According to transition-state theory on ωB97M-V//r2SCAN+rVV10, (tert-butyl)phosphine adsorbed on model SiOCH: methylated a-SiO2, 2.8 Si-CH3 nm⁻², 1.4 OH nm⁻² (1.45 nm² of surface per supercell) (remark: not checked against measurements; one patch of a glass that a learned potential made; the slab may have a lower form) has a Arrhenius activation energy of molecular desorption (250 °C) of 0.56 eV, a log10 of the rate constant of molecular desorption in s⁻¹ (150 °C) of 10.0, a log10 of the rate constant of molecular desorption in s⁻¹ (250 °C) of 11.3, a log10 of the rate constant of molecular desorption in s⁻¹ (350 °C) of 12.1 and a log10 of the rate constant of molecular desorption in s⁻¹ (450 °C) of 12.7.
At the transition-state theory on optB88-vdW//r2SCAN+rVV10 level, bis(dimethylamino)dimethylsilane adsorbed on amorphous WO3 with 4.1 OH per nm² (a model of tungsten's native oxide) (1.46 nm² cell) (remark: not checked against measurements; one patch of a glass that a learned potential made) shows a Arrhenius activation energy of molecular desorption (250 °C) of 1.22 eV, a log10 of the rate constant of molecular desorption in s⁻¹ (150 °C) of 6.6, a log10 of the rate constant of molecular desorption in s⁻¹ (250 °C) of 9.4, a log10 of the rate constant of molecular desorption in s⁻¹ (350 °C) of 11.3 and a log10 of the rate constant of molecular desorption in s⁻¹ (450 °C) of 12.6.
According to transition-state theory on r2SCAN+rVV10, hydridodimethylaluminium adsorbed on amorphous Si3N4 with 4.3 NH2 and 4.3 NH per 100 Å² of surface (1.16 nm² of surface per supercell) (remark: not checked against measurements; one patch of a glass that a learned potential made; the slab has a lower form) has a Arrhenius activation energy of molecular desorption (250 °C) of 1.75 eV, a log10 of the prefactor of molecular desorption in s⁻¹ (250 °C) of 18.8, a log10 of the rate constant of molecular desorption in s⁻¹ (150 °C) of -2.0, a log10 of the rate constant of molecular desorption in s⁻¹ (250 °C) of 2.0, a log10 of the rate constant of molecular desorption in s⁻¹ (350 °C) of 4.7 and a log10 of the rate constant of molecular desorption in s⁻¹ (450 °C) of 6.6.
According to transition-state theory on ωB97M-V//r2SCAN+rVV10, W(CO)6 adsorbed on a full inhibitor layer of (dimethylamino)trimethylsilane (bound by SiMe3(NMe2) + H* → SiC3H9* + C2H7N; 2.7 per nm²) on amorphous Al2O3 with 7.2×10¹⁴ OH/cm² (1.11 nm² of surface per supercell) (remark: not checked against measurements; one patch of a glass that a learned potential made; the slab has a lower form; with estimated vibrations) has a Arrhenius activation energy of molecular desorption (250 °C) of 0.57 eV, a log10 of the rate constant of molecular desorption in s⁻¹ (150 °C) of 9.7, a log10 of the rate constant of molecular desorption in s⁻¹ (250 °C) of 11.0 and a log10 of the rate constant of molecular desorption in s⁻¹ (350 °C) of 11.9.
According to transition-state theory on r2SCAN+rVV10, bis(acetylacetonato)dioxomolybdenum adsorbed on a full inhibitor layer of bis(dimethylamino)dimethylsilane (bound by SiMe2(NMe2)2 → SiC6H17N2* + ½ H2; 2.0 per nm²) on pristine Mo(110) (1.54 nm² of surface per supercell) (remark: not checked against measurements; it binds more strongly between the inhibitors; the adsorbed precursor is ionized, so this holds only at about one per cell; with estimated vibrations) has a Arrhenius activation energy of molecular desorption (250 °C) of 1.11 eV, a log10 of the prefactor of molecular desorption in s⁻¹ (250 °C) of 18.6, a log10 of the rate constant of molecular desorption in s⁻¹ (150 °C) of 5.3, a log10 of the rate constant of molecular desorption in s⁻¹ (250 °C) of 7.9 and a log10 of the rate constant of molecular desorption in s⁻¹ (350 °C) of 9.6.
At the transition-state theory on optB88-vdW//r2SCAN+rVV10 level, MoCl5 adsorbed on Cu2O(100) with 5.6 bridging OH per nm² (a model of copper's native oxide) (1.43 nm² cell) (remark: not checked against measurements; an electron probably moves on adsorption; includes a rearrangement of the surface) shows a Arrhenius activation energy of molecular desorption (250 °C) of 2.00 eV, a log10 of the rate constant of molecular desorption in s⁻¹ (150 °C) of -6.3, a log10 of the rate constant of molecular desorption in s⁻¹ (250 °C) of -1.7, a log10 of the rate constant of molecular desorption in s⁻¹ (350 °C) of 1.3 and a log10 of the rate constant of molecular desorption in s⁻¹ (450 °C) of 3.5.
At the transition-state theory on optB88-vdW//r2SCAN+rVV10 level, (cyclopentadienyl)tris(dimethylamido)hafnium adsorbed on a full inhibitor layer of ethanol (bound by EtOH + OH* → C2H5O* + H2O; 5.9 per nm²), less one molecule per cell, on amorphous HfO2 with 6.7×10¹⁴ OH/cm² (1.19 nm² of surface per supercell) (remark: not checked against measurements; one patch of a glass that a learned potential made; with estimated vibrations) shows a Arrhenius activation energy of molecular desorption (250 °C) of 1.09 eV, a log10 of the rate constant of molecular desorption in s⁻¹ (150 °C) of 6.1, a log10 of the rate constant of molecular desorption in s⁻¹ (250 °C) of 8.6 and a log10 of the rate constant of molecular desorption in s⁻¹ (350 °C) of 10.3.
At the transition-state theory on rev-vdW-DF2//r2SCAN+rVV10 level, (diisopropylamino)silane adsorbed on a full inhibitor layer of aniline (bound by aniline → C6H6N* + ½ H2; 1.9 per nm²) on pristine Ru(0001) (1.57 nm² of surface per supercell) (remark: not checked against measurements; with estimated vibrations) shows a Arrhenius activation energy of molecular desorption (250 °C) of 2.84 eV, a log10 of the rate constant of molecular desorption in s⁻¹ (150 °C) of -15.8, a log10 of the rate constant of molecular desorption in s⁻¹ (250 °C) of -9.3 and a log10 of the rate constant of molecular desorption in s⁻¹ (350 °C) of -4.9.
At the transition-state theory on rev-vdW-DF2//r2SCAN+rVV10 level, bis(2,4-dimethylpentadienyl)ruthenium adsorbed on amorphous Ta2O5 with 4.7×10¹⁴ OH/cm² (1.27 nm² of surface per supercell) (remark: not checked against measurements; one patch of a glass that a learned potential made; the slab has a lower form) shows a Arrhenius activation energy of molecular desorption (250 °C) of 0.99 eV, a log10 of the rate constant of molecular desorption in s⁻¹ (150 °C) of 6.5, a log10 of the rate constant of molecular desorption in s⁻¹ (250 °C) of 8.8, a log10 of the rate constant of molecular desorption in s⁻¹ (350 °C) of 10.3 and a log10 of the rate constant of molecular desorption in s⁻¹ (450 °C) of 11.4.
According to transition-state theory on r2SCAN+rVV10, H2O adsorbed on a full inhibitor layer of 3-hexyne (bound by hexyne → C6H9* + ½ H2; 2.7 per nm²) on pristine Cu(111) (1.48 nm² of surface per supercell) (remark: this method missed its lab check on layers' densities and losses) has a Arrhenius activation energy of molecular desorption (250 °C) of 0.30 eV, a log10 of the prefactor of molecular desorption in s⁻¹ (250 °C) of 14.5, a log10 of the rate constant of molecular desorption in s⁻¹ (150 °C) of 10.9, a log10 of the rate constant of molecular desorption in s⁻¹ (250 °C) of 11.6, a log10 of the rate constant of molecular desorption in s⁻¹ (350 °C) of 12.1 and a log10 of the rate constant of molecular desorption in s⁻¹ (450 °C) of 12.4.
According to transition-state theory on r2SCAN+rVV10, MoCl5 adsorbed on a full inhibitor layer of 2,2,6,6-tetramethyl-3,5-heptanedione (enol) (bound by Hthd → C11H19O2* + ½ H2; 1.3 per nm²) on bare W(110) (1.48 nm² cell) (remark: not checked against measurements; with estimated vibrations) has a Arrhenius activation energy of molecular desorption (400 °C) of 3.22 eV, a log10 of the prefactor of molecular desorption in s⁻¹ (400 °C) of 18.7, a log10 of the rate constant of molecular desorption in s⁻¹ (250 °C) of -12.4, a log10 of the rate constant of molecular desorption in s⁻¹ (400 °C) of -5.5 and a log10 of the rate constant of molecular desorption in s⁻¹ (550 °C) of -1.1.
At the transition-state theory on r2SCAN+rVV10 level, MoOCl4 adsorbed on a full inhibitor layer of acetylacetone (enol) (bound by Hacac → C5H7O2* + ½ H2; 3.4 per nm²) on clean TiN(100) surface (1.78 nm² of surface per supercell) (remark: not checked against measurements; each molecule is taken to wait as the bound ion; its electronic state is in doubt; the adsorbed precursor is ionized, so this holds only at about one per cell; with estimated vibrations) shows a Arrhenius activation energy of molecular desorption (400 °C) of 2.59 eV, a log10 of the prefactor of molecular desorption in s⁻¹ (400 °C) of 16.6, a log10 of the rate constant of molecular desorption in s⁻¹ (250 °C) of -8.4, a log10 of the rate constant of molecular desorption in s⁻¹ (400 °C) of -2.8 and a log10 of the rate constant of molecular desorption in s⁻¹ (550 °C) of 0.7.
At the transition-state theory on r2SCAN+rVV10 level, tetraisopropoxohafnium adsorbed on AlN(0001) surface terminated by NH2 on three quarters of the top Al and by NH3 on the remaining quarter (1.00 nm² of surface per supercell) (remark: not checked against measurements; crowded by its periodic images; the polar slab has an unscreened field) shows a Arrhenius activation energy of molecular desorption (250 °C) of 1.31 eV, a log10 of the prefactor of molecular desorption in s⁻¹ (250 °C) of 20.8, a log10 of the rate constant of molecular desorption in s⁻¹ (150 °C) of 5.2, a log10 of the rate constant of molecular desorption in s⁻¹ (250 °C) of 8.2, a log10 of the rate constant of molecular desorption in s⁻¹ (350 °C) of 10.2 and a log10 of the rate constant of molecular desorption in s⁻¹ (450 °C) of 11.6.
According to transition-state theory on ωB97M-V//r2SCAN+rVV10, bis(cyclopentadienyl)ruthenium adsorbed on hydroxylated m-ZrO2(-111) surface (4.5 bridging OH/nm²) (1.33 nm² of surface per supercell) (remark: not checked against measurements) has a Arrhenius activation energy of molecular desorption (250 °C) of 0.83 eV, a log10 of the rate constant of molecular desorption in s⁻¹ (150 °C) of 6.7, a log10 of the rate constant of molecular desorption in s⁻¹ (250 °C) of 8.6, a log10 of the rate constant of molecular desorption in s⁻¹ (350 °C) of 9.9 and a log10 of the rate constant of molecular desorption in s⁻¹ (450 °C) of 10.8.
According to transition-state theory on optB88-vdW//r2SCAN+rVV10, Mo(CO)6 adsorbed on amorphous TiO2 with 4.1×10¹⁴ OH/cm² (1.46 nm² of surface per supercell) (remark: not checked against measurements; one patch of a glass that a learned potential made) has a Arrhenius activation energy of molecular desorption (250 °C) of 0.73 eV, a log10 of the rate constant of molecular desorption in s⁻¹ (150 °C) of 8.2, a log10 of the rate constant of molecular desorption in s⁻¹ (250 °C) of 9.9, a log10 of the rate constant of molecular desorption in s⁻¹ (350 °C) of 11.0 and a log10 of the rate constant of molecular desorption in s⁻¹ (450 °C) of 11.7.